InZnSiN$_{3}$ (space group Cc) was studied in PBEsol, where its hole mass (harmonic mean over directions) equals 0.806 m_e. Within PBEsol, AlBN2 (space group R3m) (-1% biaxial strain in the (0001) plane) (remark: doubtful) is found to have a hole mass (harmonic mean over directions) of 0.714 m_e. tetragonal LiInO$_{2}$ was studied in PBEsol, where its hole mass (harmonic mean over directions) equals 1.020 m_e. Hf$_{2}$ZrTiO$_{8}$ (space group I$\bar{4}$) (+2.4% biaxial strain in the (100) plane, other dimensions held) was studied in PBEsol, where its hole mass (harmonic mean over directions) equals 1.761 m_e and its mean in-plane stress, positive in tension equals 9.078 GPa. Within PBE+D3(BJ), SnPtS$_{4}$ (space group P3m1) (+1.6% biaxial strain in the (0001) plane, other dimensions held) (remark: doubtful) is found to have a hole mass (harmonic mean over directions) of 1.176 m_e. Within optB88-vdW, HfZrO4 (space group Pc) (+2.25% uniaxial strain along [001]) (remark: doubtful) is found to have a hole mass (harmonic mean over directions) of 2.377 m_e. WCrO$_{6}$ (space group Pm) was studied in r²SCAN+rVV10, where its hole mass (harmonic mean over directions) equals 3.098 m_e. Within PBEsol, K3SbO4 (space group I-43m) is found to have a hole mass (harmonic mean over directions) of 3.760 m_e.